Calculated properties

At the r²SCAN+rVV10 level, orthorhombic Cl₇Eu₄F (Pmn2₁) shows an enthalpy of formation of -2.99 eV per atom.
At the r2SCAN meta-GGA level, rhombohedral Mn₂Ni₄SbSn (R-3m) shows a magnetic moment of 1.09 Bohr magnetons per atom.
At the r²SCAN linear response level, monoclinic FeKSe₂ (C2/c) (transition: Néel) shows a linear-response Curie–Weiss temperature ΘCW of -1970 K, a linear-response magnon bandwidth W of 209 meV and a spin-wave speed c from linear-response exchange parameters of 90.0 km/s.
According to HSE06 hybrid DFT, monoclinic NaO₃P (C2) has an enthalpy of formation of -2.28 eV per atom. As measured, (NaPO3)3 (Pnma) has a formation enthalpy of -878.6 kcal/mol (298 K).
At the PBEsol, Reuss's bound at 300 K level, monoclinic Au₄BaPbS₄ (C2) shows a bulk modulus in the Reuss approximation at 300 K calculated with the PBEsol functional of 24 GPa.
According to r²SCAN+U+rVV10, tetragonal Cl₁₂Fe₃Tl₄ (I4/m) has a crystal density of 4.96 g/cm³.
According to HSE06 hybrid DFT, monoclinic Br₆OsS₂ (C2/c) has a calculated energy gap of 2.17 eV.
At the r2SCAN meta-GGA level, cubic AuGdTl (F-43m) shows a highest magnetic moment on any atom of 7.19 Bohr magnetons, a saturation magnetization of 1.14 T, a magnitude of the spin polarization at the Fermi level of 72 % and an energy advantage of parallel spin alignment over the best alternative arrangement of 25 meV per magnetic atom.
At the HSE06 hybrid DFT level, orthorhombic In₄K₃Li₅ (I222) shows a calculated energy gap of 0.00 eV.
According to DFT (PBE), orthorhombic Al₃Sc₈Si₇Zr₂ (Amm2) has a magnetic moment of 0.00 Bohr magnetons per atom.
According to r2SCAN meta-GGA, α-PbO2-type GeO₂ (Pbcn) has a magnetic moment of 0.00 Bohr magnetons per atom.
At the r2SCAN meta-GGA level, tetragonal Ir₂KSbSn (P4/nmm) shows an enthalpy of formation of -0.25 eV per atom.
At the r²SCAN+U level, manganotapiolite (MnO₆Ta₂) shows a highest magnetic moment on any atom of 4.20 Bohr magnetons, a saturation magnetization of 0.00 T and an energy advantage of parallel spin alignment over the best alternative arrangement of -5 meV per magnetic atom.
According to r²SCAN+rVV10, monoclinic CaK₂S₅Sc₂ (Cm) has a magnetic moment of 0.00 Bohr magnetons per atom.
At the HSE06 hybrid DFT level, cubic Cd₃In₂O₁₂Si₃ (Ia-3d) shows a calculated energy gap of 3.92 eV.
At the r²SCAN+U level, triclinic F₆OsV (P-1) shows a cell volume per atom of 12.6 A^3/atom.